| compound | system | functional | remark | result |
|---|---|---|---|---|
| C vacancy near the interface of SiO2 on 4H-SiC(11-20) | 4H-SiC region, 5.3 Å from interface no. 2, 4 Si in the site's first coordination shell | HSE06 | one site in one model | net magnetic moment (spin only) in charge state 0 0.00 μ_B; minimum Si–Si distance across the vacancy (q = 0) 2.72 Å |
| oxygen vacancy with incorporated nitrogen near the interface between amorphous SiO2 and the amorphous InGaZnO4 beneath it | 0.8 Å into the a-InGaZnO4 from interface 1 | HSE06 | one site in one model | net magnetic moment (spin only) in charge state +2 1 μ_B; N–O bond length, the shortest bond of the N atom, in charge state +2 1.302 Å; IAO charge on the nitrogen atom (q = +2) -0.27 e; maximum on-site spin moment from Hirshfeld partitioning, on N, charge state +2 0.57 μ_B |